First-principles data

tetragonal Hf₃SiO₈ (space group I4̄2m), (101)-oriented surface, terminated by O over Hf and O, from the bulk band edges / DFT (r2SCAN) / ionisation energy: 6.9 eV